First-principles data

| crystal | space group | case | functional | result |
|---|---|---|---|---|
| SnGeN2 | No. 46 | +1% equibiaxial strain in (001), other strain components zero | GGA-PBE | average nearest-neighbour interatomic distance 1.981 Å; shortest Ge–neighbor distance in the first coordination shell 1.847 Å; d_max from Ge to its first coordination shell 1.940 Å |
| Zr2Se3Te | - | sheet | PBE+D3(BJ) | average nearest-neighbour interatomic distance 2.717 Å; vertical distance between the top and bottom atoms 9.584 Å; lattice parameter a 3.763 Å; average of the 6 shortest interatomic distances from the Zr site 2.737 Å |
| BaAlSi | P-6m2 | -1.5% biaxial strain in the (0001) plane, other dimensions held | r²SCAN | average nearest-neighbour interatomic distance 2.822 Å; shortest Al–neighbor distance in the first coordination shell 2.446 Å; d_max from Al to its first coordination shell 2.446 Å |
| SnS | - | sheet | GGA-PBEsol | average nearest-neighbour interatomic distance 2.553 Å; vertical distance between the top and bottom atoms 2.811 Å; lattice parameter a 4.059 Å; average of the 5 shortest interatomic distances from the Sn site 2.816 Å |
| Au2Zn | Fd-3m | on the lattice of Au2Pb | GGA-PBEsol | average nearest-neighbour interatomic distance 2.982 Å; average of the 16 shortest interatomic distances from the Zn site 3.343 Å |
| tantalum monocarbide (TaC) | No. 187 | at the lattice parameters of TaN | GGA-PBE | average nearest-neighbour interatomic distance 2.238 Å; average of the 6 shortest interatomic distances from the C site 2.238 Å |
| Ru2PS2Br | P21 | +2.25% biaxial strain in the (001) plane, other dimensions held | LDA | average nearest-neighbour interatomic distance 2.273 Å; shortest Br–neighbor distance in the first coordination shell 2.483 Å; d_max from Br to its first coordination shell 2.725 Å |
| Zn4Hg2SeSTe4 | C2 | on the lattice of Cd4Hg2SeSTe4 | r²SCAN | average nearest-neighbour interatomic distance 2.683 Å; average of the 4 shortest interatomic distances from the Zn site 2.725 Å |